DFT results

hexagonal CsBrCl2 in P6_3/mmc, (0001) biaxial strain, ε_∥ = +3%, ε_⊥ = 0 by TASK => m_e* 3.21 m_e
RbCl in R3m by SOGGA => m_e* 0.43 m_e [experimental value: RbCl (phase not stated): electron mass 1.03 m_e (polaron mass, at 5 K or lower, cyclotron resonance)]
wurtzite LiBr in P63mc by WC => m_e* 0.39 m_e
AuScSe2 in P3m1, on the lattice of AgScSe2 by r2SCAN => m_e* 0.20 m_e
triclinic C30H36Br2N2S4 in P-1 by LAK => m_e* 2.06 m_e
monoclinic C3ClN in P2_1/m by rev-vdW-DF2 => m_e* 1.15 m_e
KFeSe2 in C2/c, +1.5% biaxial strain in the (001) plane, other dimensions held by r2SCAN => m_e* 3.32 m_e
monoclinic C6H4S4 in P2_1/c, at p = 1.5 GPa by mTASK => m_e* 1.05 m_e